Computed values

With rev-vdW-DF2, we obtain for solid Gd(C5HMe4)3 (C5HMe4 has SMILES Cc1c(C)c(C)[cH-]c1C) (molecular crystal, space group R-3, 2 formula units per primitive cell, hypothetical packing copied from the Y analogue) (remark: this method missed its lab check on differences between like compounds) a ΔZPE of sublimation of -3.5 kJ mol⁻¹.
With rev-vdW-DF2, we obtain for solid Hg(SiMe3)2 (molecular crystal, space group Ccce, 4 formula units per primitive cell) (remark: this method missed its lab check on differences between like compounds) a ΔZPE of sublimation of -2.5 kJ mol⁻¹.
With rev-vdW-DF2, we obtain for the sublimation 1/3 Ag3(C5HF6N2)3(s) → AgC5F6HN2(g) (C5HF6N2 has SMILES FC(F)(F)c1cc(C(F)(F)F)[n-]n1) (molecular crystal, space group P-1, 2 formula units per primitive cell, an ordered model of a disordered crystal) (remark: this method missed its lab check on differences between like compounds) a ΔZPE of sublimation of -6.0 kJ mol⁻¹.
Calculations on solid C4N4S4Si (SMILES S=C=N[Si](N=C=S)(N=C=S)N=C=S) (molecular crystal, space group I41/a, 8 formula units per primitive cell) with rev-vdW-DF2 (remark: this method missed its lab check on differences between like compounds) yield a ΔZPE of sublimation of -3.0 kJ mol⁻¹.
Calculations on solid Lu(C2H12B2N)3(thf) (C2H12B2N has SMILES [BH3-][N+]([BH3-])(C)C) (molecular crystal, space group P21/c, 4 formula units per primitive cell) with rev-vdW-DF2 (remark: this method missed its lab check on differences between like compounds) yield a ΔZPE of sublimation of -1.7 kJ mol⁻¹.